crystal; symmetry; functional; E_form [eV/atom]
lithium tin fluoride (Li2SnF6); P-31m, trigonal; SevenNet-l3i5 (machine-learned potential); -2.78